We ran r²SCAN+rVV10 on the Mo(110)–ZrO2(001) (baddeleyite structure) interface and found that its interlayer distance at the interface is 1.53 Å.
When AlSb/Hg0.0625Zn0.8125Cd0.125Te on AlSb(110) is calculated with HSE06+SOC, the hole barrier from AlSb into Hg0.0625Zn0.8125Cd0.125Te is 0.336 eV, the calculated bandgap of AlSb is 1.54 eV and the calculated bandgap of Hg0.0625Zn0.8125Cd0.125Te is 1.65 eV.
When the tetragonal HfO2(001)/BaGeF6(10-10) interface is calculated with r²SCAN+rVV10, the ideal work of separation (W_sep) is 0.346 J/m², the closest atomic contact across the interface is 2.30 Å and the dipole potential step across the interface is 1.03 eV.
We ran r2SCAN on MoNiP2 (P63/mmc, hexagonal) and found that its work of adhesion W_ad on Zn(0001) (r2SCAN) is 1.27 J/m² and its wetting ratio W_ad/2γ with Zn(0001) (r²SCAN) is 1.629.
We ran r²SCAN+rVV10 on the YF3(111)/TlBiS2(10-11) interface and found that its ideal work of separation (W_sep) is 0.609 J/m², its closest atomic contact across the interface is 2.57 Å and its dipole potential step across the interface is 0.349 eV.
When WSTe on WSeTe is calculated with HSE06 with r²SCAN's spin-orbit shift, the calculated bandgap of WSeTe is 1.49 eV and the calculated bandgap of WSTe is 1.65 eV.
We ran r²SCAN with HSE06 band edges on Zn3Mo on amorphous Al2O3 (remark: a learned potential made the glass; doubtful) and found that its φ_Bp is 4.47 eV.
When the Cu(111)/NaTlO2(10-14) interface is calculated with r²SCAN+rVV10, the closest atomic contact across the interface is 1.88 Å and the dipole potential step across the interface is 1.03 eV.
When the AlN/InGaN (In content 25%) heterojunction (substrate: GaN(0001)) is calculated with HSE06+SOC (remark: this method failed a lab check: barrier for holes), the hole barrier from AlN into In0.25Ga0.75N is -0.764 eV.
When AcOCl(001) on Sr3Sn2O7(100) is calculated with r²SCAN+rVV10 with HSE06 band edges, the hole barrier from AcOCl into Sr3Sn2O7 is -1.80 eV and the electron barrier from Sr3Sn2O7 into AcOCl is -0.242 eV.
We ran r²SCAN+rVV10 with HSE06 band edges on Ca2Nb2O7(110) on tetragonal ZrO2(100) and found that its hole barrier from Ca2Nb2O7 into ZrO2 is 1.32 eV and its electron barrier from ZrO2 into Ca2Nb2O7 is -1.45 eV.
When Pm-3m LaMg(100) on P4/nmm NdOCl(001) is calculated with r²SCAN+rVV10 (remark: this method failed a lab check: work of separation), the ideal work of separation (W_sep) is 0.621 J/m².
When a vertical YOI/Bi2Se3 heterostructure of monolayers is calculated with r²SCAN+rVV10 with HSE06 band edges, the electron barrier from Bi2Se3 into YOI is 2.97 eV.
We ran r²SCAN+rVV10 on the MgAu(100)/La2SiO5(010) interface and found that its closest atomic contact across the interface is 2.01 Å and its dipole potential step across the interface is 1.43 eV.
When a vertical WSTe/MoTeSe heterostructure of monolayers is calculated with HSE06 with r²SCAN's spin-orbit shift, the calculated bandgap of MoTeSe is 1.59 eV and the calculated bandgap of WSTe is 1.65 eV.
We ran dielectric-dependent PBE0 on the interface between a-Si0.7Ca0.3O1.7 and GaN (remark: a learned potential made the glass) and found that its calculated band gap of the dielectric is 8.22 eV.
We ran r²SCAN+rVV10 on the Ni(111)–ThO2(111) (fluorite structure) interface and found that its interlayer distance at the interface is 2.07 Å.
When In7GaP8 (F-43m) is calculated with r²SCAN+rVV10, the calculated energy band gap is 1.0 eV.
We ran r2SCAN on Tm2FeAl3 (P63/mmc) (remark: 4f moments left out) and found that its magnetic moment is 0.0 Bohr magnetons per atom.
We ran r²SCAN+rVV10 with HSE06 band edges on the Ti2N(110)/trigonal La2O3(01-11) contact (remark: this method failed a lab check: a barrier's change between two metals on one substrate) and found that its φ_Bn is 0.832 eV and its φ_Bp is 4.44 eV.
We ran r²SCAN+rVV10 on the Bi2Te3(0001)/TiS2(0001) interface and found that its ideal work of separation (W_sep) is 0.263 J/m², its closest atomic contact across the interface is 3.42 Å and its dipole potential step across the interface is -0.642 eV.
When the MgPSe3(0001)/CuInSe2(101) interface is calculated with r²SCAN+rVV10, the ideal work of separation (W_sep) is 0.179 J/m², the closest atomic contact across the interface is 3.39 Å and the dipole potential step across the interface is -0.0381 eV.
When the ScPt3(100)/RbBr(100) interface, coincidence cell 3 is calculated with r²SCAN+rVV10, the closest atomic contact across the interface is 2.89 Å and the dipole potential step across the interface is 1.85 eV.
When the YP(100)/MgMoN2(10-12) contact is calculated with r²SCAN+rVV10 with HSE06 band edges (remark: this method failed a lab check: a barrier's change between two metals on one substrate), the φ_Bn is 1.11 eV and the φ_Bp is 0.165 eV.
When the Na(110)/Ta3AlC2(0001) interface is calculated with r²SCAN+rVV10, the ideal work of separation (W_sep) is 1.59 J/m², the closest atomic contact across the interface is 3.05 Å and the Φ(Na) − Φ(Ta3AlC2) is -2.11 eV.
When RbTmO2(10-14) on LuTaO4(010) is calculated with r²SCAN+rVV10 with HSE06 band edges (remark: 4f levels left out), the hole barrier from RbTmO2 into LuTaO4 is 1.75 eV and the electron barrier from LuTaO4 into RbTmO2 is 1.16 eV.
When AlInN2(110) [wurtzite (10-10)] on BiOI(001) is calculated with r²SCAN+rVV10 with HSE06 band edges, the hole barrier from AlInN2 into BiOI is 1.22 eV and the electron barrier from BiOI into AlInN2 is 1.72 eV.
We ran r²SCAN+rVV10 on the ZnSe(111)A/Pr2O2Se(0001) interface and found that its ideal work of separation (W_sep) is 1.21 J/m², its closest atomic contact across the interface is 2.03 Å and its dipole potential step across the interface is 1.02 eV.
When a vertical Mo0.25W0.75S2/HfSe2 heterostructure of monolayers is calculated with r²SCAN+rVV10 with HSE06 band edges (remark: this method failed a lab check: barrier for holes), the hole barrier from HfSe2 into Mo0.25W0.75S2 is 0.0962 eV.
When AlAs(110) on AlGaN2(100) [wurtzite (11-20)] is calculated with r²SCAN+rVV10 with HSE06 band edges, the hole barrier from AlAs into AlGaN2 is 1.54 eV and the electron barrier from AlGaN2 into AlAs is -0.868 eV.
When Al0.75Ga0.25P/AlP on Al0.75Ga0.25P(001) is calculated with HSE06+SOC, the electron barrier from Al0.75Ga0.25P into AlP is -0.148 eV, the hole barrier from Al0.75Ga0.25P into AlP is 0.145 eV, the calculated bandgap of Al0.75Ga0.25P is 2.24 eV and the calculated bandgap of AlP is 2.24 eV.
When Al4C3(0001) on ThOTe(001) is calculated with r²SCAN+rVV10 with HSE06 band edges, the hole barrier from Al4C3 into ThOTe is 0.205 eV and the electron barrier from ThOTe into Al4C3 is 1.81 eV.